Within DFT-r2SCAN, a Ga atom (bonded to 4 O; 3.21 Å from the defect) at an O vacancy (charge 0; the missing O was bonded to 2 In and 1 Ga; nearest metals In at 1.5 Å, In at 2.0 Å, Ga at 2.9 Å, Ga at 3.2 Å and In at 3.2 Å) in amorphous InGaZnO4 of low density (5.53 g/cm³) (remark: not checked against measurements; a learned potential made the glass; with the core hole its sign may differ) is found to have an initial-state Ga 1s binding-energy shift (relative to its element's mean in the defect-free film) of -0.15 eV and an initial-state Ga 1s binding-energy shift (relative to the same atom without the defect) of -0.10 eV.
A Ga atom (bonded to 4 O; to 5 O without the defect; 2.37 Å from the defect) at an O vacancy holding one H (charge +1; as H on metal; the missing O was bonded to 1 Ga and 3 Zn; nearest metals Zn at 1.5 Å, Zn at 2.1 Å, Zn at 2.1 Å, Ga at 2.4 Å and Zn at 3.4 Å) in amorphous Ga-Zn oxide (Ga:Zn = 1:5) was studied in DFT-r2SCAN (remark: not checked against measurements; a learned potential made the glass; without the cell's charged background, about 0.2 eV higher per unit of positive charge; with the core hole its sign may differ), where its initial-state Ga 1s binding-energy shift (relative to its element's mean in the defect-free film) equals 0.09 eV and its initial-state Ga 1s binding-energy shift (relative to the same atom without the defect) equals 0.21 eV.
Within DFT-r2SCAN, a Ga atom (bonded to 6 O; 4.00 Å from the defect) at an O vacancy holding one H (charge +1; as H on metal; the missing O was bonded to 2 In and 1 Zn; nearest metals In at 1.8 Å, Zn at 1.9 Å, In at 2.1 Å, In at 3.3 Å and Zn at 3.4 Å) in amorphous 3:1:1 indium-gallium-zinc oxide (remark: not checked against measurements; a learned potential made the glass; includes a lasting rearrangement of the glass; without the cell's charged background, about 0.2 eV higher per unit of positive charge; with the core hole its sign may differ) is found to have an initial-state Ga 1s binding-energy shift (relative to its element's mean in the defect-free film) of -0.18 eV and an initial-state Ga 1s binding-energy shift (relative to the same atom without the defect) of 0.01 eV.
A Ga atom (with a share of the trapped electrons; neighbours O at 1.97, 1.99, 1.99, 2.11 and 2.24 Å; nearest metal Ga at 2.67 Å; 1.61 Å from the defect) at an O vacancy (charge 0; the missing O was bonded to 3 Ga; nearest metals Ga at 1.5 Å, Ga at 1.6 Å, Ga at 2.2 Å, Ga at 3.4 Å and Ga at 3.5 Å) in Ga<sub>2</sub>O<sub>3</sub> (amorphous) was studied in DFT-r2SCAN (remark: not checked against measurements; a learned potential made the glass; with the core hole its sign may differ), where its initial-state Ga 1s binding-energy shift (relative to its element's mean in the defect-free film) equals -0.20 eV and its initial-state Ga 1s binding-energy shift (relative to the same atom without the defect) equals -0.06 eV.
Within DFT-r2SCAN, a Ga atom (bonded to 4 O; 3.28 Å from the defect) at an O vacancy (charge 0; the missing O was bonded to 2 Ga and 1 Zn; nearest metals Ga at 1.4 Å, Zn at 1.8 Å, Ga at 2.1 Å, Ga at 3.3 Å and Zn at 3.3 Å) in amorphous Ga-Zn-O with Ga:Zn = 1:1 (remark: not checked against measurements; a learned potential made the glass; with the core hole its sign may differ) is found to have an initial-state Ga 1s binding-energy shift (relative to its element's mean in the defect-free film) of 0.07 eV and an initial-state Ga 1s binding-energy shift (relative to the same atom without the defect) of -0.11 eV.
A Ga atom (bonded to 4 O; 2.97 Å from the defect) at interstitial H (charge +1; as a hydroxyl; nearest metals Zn at 2.4 Å, Zn at 2.6 Å, In at 2.7 Å, In at 2.7 Å and In at 2.8 Å) in amorphous In-Ga-Zn oxide (In:Ga:Zn = 2:2:1) was studied in DFT-r2SCAN (remark: not checked against measurements; a learned potential made the glass; without the cell's charged background, about 0.2 eV higher per unit of positive charge; with the core hole its sign may differ), where its initial-state Ga 1s binding-energy shift (relative to its element's mean in the defect-free film) equals 0.25 eV and its initial-state Ga 1s binding-energy shift (relative to the same atom without the defect) equals 0.02 eV.
Within DFT-r2SCAN, a Ga atom (bonded to 4 O; 3.85 Å from the defect) at an O vacancy (charge 0; the missing O was bonded to 1 In and 3 Zn; nearest metals Zn at 1.5 Å, Zn at 1.7 Å, In at 1.9 Å, Zn at 2.5 Å and Zn at 3.6 Å) in amorphous 1:1:4 indium-gallium-zinc oxide (remark: not checked against measurements; a learned potential made the glass; with the core hole its sign may differ) is found to have an initial-state Ga 1s binding-energy shift (relative to its element's mean in the defect-free film) of 0.05 eV and an initial-state Ga 1s binding-energy shift (relative to the same atom without the defect) of -0.02 eV.
A Ga atom (bonded to 4 O; 3.49 Å from the defect) at interstitial H (charge -1; as a hydroxyl; nearest metals Zn at 2.3 Å, Ga at 2.4 Å, Ga at 2.4 Å, In at 2.8 Å and In at 3.2 Å) in amorphous 1:3:2 indium-gallium-zinc oxide was studied in DFT-r2SCAN (remark: not checked against measurements; a learned potential made the glass; metals trap two of the electrons, and in HSE06 such forms are almost never as stable as charge +1; includes a lasting rearrangement of the glass; without the cell's charged background, about 0.2 eV higher per unit of positive charge; with the core hole its sign may differ), where its initial-state Ga 1s binding-energy shift (relative to its element's mean in the defect-free film) equals 0.00 eV and its initial-state Ga 1s binding-energy shift (relative to the same atom without the defect) equals 0.16 eV.
A Ga atom (bonded to 5 O; 2.16 Å from the defect) at an O vacancy holding one H (charge +1; as H on metal; the missing O was bonded to 1 In and 2 Ga; nearest metals Ga at 1.8 Å, Ga at 2.2 Å, In at 2.5 Å, Ga at 2.8 Å and In at 3.6 Å) in amorphous In-Ga-O with In:Ga = 1:1 was studied in DFT-r2SCAN (remark: not checked against measurements; a learned potential made the glass; without the cell's charged background, about 0.2 eV higher per unit of positive charge; with the core hole its sign may differ), where its initial-state Ga 1s binding-energy shift (relative to its element's mean in the defect-free film) equals 0.38 eV and its initial-state Ga 1s binding-energy shift (relative to the same atom without the defect) equals -0.02 eV.
A Ga atom (bonded to 4 O; 3.28 Å from the defect) at an O vacancy holding two H (charge +2; as one H on metal and a hydroxyl; the missing O was bonded to 1 In, 2 Ga and 1 Zn; nearest metals Zn at 1.8 Å, In at 2.0 Å, Ga at 2.4 Å, Ga at 2.8 Å and Ga at 3.2 Å) in amorphous 1:2:1 indium-gallium-zinc oxide was studied in DFT-r2SCAN (remark: not checked against measurements; a learned potential made the glass; includes a lasting rearrangement of the glass; without the cell's charged background, about 0.2 eV higher per unit of positive charge; with the core hole its sign may differ), where its initial-state Ga 1s binding-energy shift (relative to its element's mean in the defect-free film) equals 0.23 eV and its initial-state Ga 1s binding-energy shift (relative to the same atom without the defect) equals 0.03 eV.
A Ga atom (bonded to 5 O; 3.84 Å from the defect) at an O vacancy (charge 0; the missing O was bonded to 1 In and 2 Ga; nearest metals Ga at 1.6 Å, Ga at 1.7 Å, In at 2.2 Å, In at 3.3 Å and Ga at 3.5 Å) in amorphous In-Ga-O with In:Ga = 1:2 was studied in DFT-r2SCAN (remark: not checked against measurements; a learned potential made the glass; with the core hole its sign may differ), where its initial-state Ga 1s binding-energy shift (relative to its element's mean in the defect-free film) equals 0.09 eV and its initial-state Ga 1s binding-energy shift (relative to the same atom without the defect) equals 0.09 eV.
Within DFT-r2SCAN, a Ga atom (bonded to 4 O; 3.88 Å from the defect) at interstitial H (charge +1; as a hydroxyl; nearest metals Zn at 2.3 Å, Zn at 2.4 Å, Zn at 2.8 Å, In at 2.9 Å and Zn at 2.9 Å) in amorphous 4:2:3 indium-gallium-zinc oxide (remark: not checked against measurements; a learned potential made the glass; without the cell's charged background, about 0.2 eV higher per unit of positive charge; with the core hole its sign may differ) is found to have an initial-state Ga 1s binding-energy shift (relative to its element's mean in the defect-free film) of -0.18 eV and an initial-state Ga 1s binding-energy shift (relative to the same atom without the defect) of 0.16 eV.